Calculated properties

[r2SCAN with HSE06 band edges] monoclinic Ge₂O₆Ti [C2/c], Nb_Ti: spectral width of the emission at room temperature (h⁺ capture, initial q = 0) = 0.64 eV
[r2SCAN with HSE06 band edges] tetragonal MoO₆Sr₂Zn, Mn_Zn: PL band width W(300 K) for electron capture by the +3 state = 0.46 eV
[r2SCAN with HSE06 band edges] triclinic BaO₇P₂Zn [P1̄], Znᵢ (remark: further charges may be stable): spectral width of the emission at room temperature (h⁺ capture, initial q = 0) = 0.74 eV
[r2SCAN with HSE06 band edges] L-FMg₂N, Mgᵢ (remark: further charges may be stable): spectral width of the emission at room temperature (h⁺ capture, initial q = 0) = 0.58 eV
[r2SCAN with HSE06 band edges] tetragonal ordered Hf₀.₇₅Zr₀.₂₅O₂ [I4̄2m], Nb_Hf, position 2a, x/a = 0, y/b = 0, z/c = 0: spectral width of the emission at room temperature (h⁺ capture, initial q = 0) = 0.65 eV
[r2SCAN with HSE06 band edges] γ-GeMg₂O₄, Ge_Mg (remark: further charges may be stable): spectral width of the emission at room temperature (h⁺ capture, initial q = 0) = 0.74 eV
[r2SCAN with HSE06 band edges] monoclinic Ca₂O₇Ta₂ [C2/m], Ta_Ca: spectral width of the emission at room temperature (h⁺ capture, initial q = +2) = 0.70 eV
[r2SCAN with HSE06 band edges] tetragonal Ag₂CdO₄ [I4₁/a], Co_Cd (remark: further charges may be stable): spectral width of the emission at room temperature (h⁺ capture, initial q = 0) = 0.26 eV
[r2SCAN with HSE06 band edges] tetragonal Ag₂BaO₂ [I4₁/amd], N_O: spectral width of the emission at room temperature (h⁺ capture, initial q = -1) = 0.39 eV
[r2SCAN with HSE06 band edges] Ca3(PO4)2 [R-3m], N on O's site, site 18h at 0.16 0.84 0.57 (remark: further charges may be stable): PL band width W(300 K) for electron capture by the 0 state = 0.87 eV
[r2SCAN with HSE06 band edges] trigonal ordered Ge₀.₅Si₀.₅O₂ [P3₁21], V_O, Wyckoff 6c, x = 0.11, y = 0.7, z = 0.28 (remark: further charges may be stable): PL band width W(300 K) for electron capture by the +2 state = 0.91 eV
[r2SCAN with HSE06 band edges] cubic Ba₂O₆PtZr [Fm3̄m], N_O: spectral width of the emission at room temperature (h⁺ capture, initial q = -1) = 0.50 eV
[r2SCAN+rVV10 with HSE06 band edges] HgCd3Te4 [I-42m], Hg vacancy: PL band width W(300 K) for electron capture by the -1 state = 0.32 eV
[r2SCAN with HSE06 band edges] fergusonite LuNbO₄ [C2/c], Zr_Lu (remark: further charges may be stable): spectral width of the emission at room temperature (h⁺ capture, initial q = 0) = 0.64 eV
[r2SCAN with HSE06 band edges] CuPt-ordered InGaP2 [R3m], P vacancy, site 3a at 0 0 0.62: spectral width of the emission at room temperature (h⁺ capture, initial q = 0) = 0.26 eV
[r2SCAN with HSE06 band edges] hexagonal O₂₆Si₄Sr₃Ta₆ [P6̄2m], N_O, Wyckoff position 3g (0.71, 0, 0.5) (remark: further charges may be stable): PL band width W(300 K) for electron capture by the 0 state = 0.80 eV
[DD-RSH-CAM] beta-Ga₂O₃, Oᵢ: PL band width W(300 K) for electron capture by the +1 state = 0.99 eV
[r2SCAN with HSE06 band edges] wurtzite-derived N₂SiZn, Cr_Zn (remark: further charges may be stable): spectral width of the emission at room temperature (h⁺ capture, initial q = 0) = 0.54 eV
[HSE06] cubic O₃SrTi [Pm3̄m], Cu_Sr (remark: The perfect crystal gains by a distortion that a defect or a carrier set off in another calculation, so it is probably unstable at 0 K, and these numbers are for the undistorted form): PL band width W(300 K) for electron capture by the +1 state = 0.73 eV
[r2SCAN with HSE06 band edges] Mg4CdS5 [I-4m2], interstitial S: PL band width W(300 K) for electron capture by the +1 state = 0.40 eV
[r2SCAN+rVV10 with HSE06 band edges] orthorhombic Sb2Se3 [Pnma], Ga on Sb's site, site 4c at 0.36 0.25 0.96 (remark: further charges may be stable): spectral width of the emission at room temperature (h⁺ capture, initial q = -2) = 0.40 eV
[r2SCAN with HSE06 band edges] hexagonal SZn, Cu_Zn (remark: further charges may be stable): PL band width W(300 K) for electron capture by the 0 state = 0.27 eV
[r2SCAN with HSE06 band edges] monoclinic O₈ScSe₂V [P2₁/c], Mo_V: spectral width of the emission at room temperature (h⁺ capture, initial q = 0) = 0.65 eV
[r2SCAN+rVV10 with HSE06 band edges] As2SeS2 [P21/c], S on As's site, site 4e at 0.05 0.13 0.28 (remark: further charges may be stable): spectral width of the emission at room temperature (h⁺ capture, initial q = -1) = 0.33 eV
[r2SCAN with HSE06 band edges] triclinic B₂Mg₂O₅ [P1̄], Oᵢ: PL band width W(300 K) for electron capture by the -1 state = 1.06 eV
[r2SCAN with HSE06 band edges] rhombohedral As₄Cu₆S₁₂Zn₃ [R3], Co_Zn (remark: further charges may be stable): spectral width of the emission at room temperature (h⁺ capture, initial q = -1) = 0.21 eV
[r2SCAN with HSE06 band edges] tetragonal Ba₂HfO₆Ti [P4mm], F_O, 1b (0.5, 0.5, 0.96) (remark: further charges may be stable): spectral width of the emission at room temperature (h⁺ capture, initial q = 0) = 0.63 eV
[r2SCAN with HSE06 band edges] GaVO4 [Cmcm], Ga vacancy (remark: further charges may be stable): PL band width W(300 K) for electron capture by the -2 state = 0.75 eV
[r2SCAN with HSE06 band edges] orthorhombic O₁₁P₂W₂ [Pnma], Hᵢ (remark: further charges may be stable): spectral width of the emission at room temperature (h⁺ capture, initial q = 0) = 0.64 eV
[r2SCAN with HSE06 band edges] trigonal CaMg₂N₂ [P3̄m1], V_N: PL band width W(300 K) for electron capture by the +2 state = 0.49 eV
[r2SCAN+rVV10 with HSE06 band edges] orthorhombic AlSr₂Te₅Y [Cmc2₁], V_Sr, position 4a, x/a = 0, y/b = 0.12, z/c = 0 (remark: further charges may be stable): PL band width W(300 K) for electron capture by the -1 state = 0.33 eV
[r2SCAN with HSE06 band edges] monoclinic I₃O₉Sm [P2₁/c], Ca_Sm: PL band width W(300 K) for electron capture by the 0 state = 0.68 eV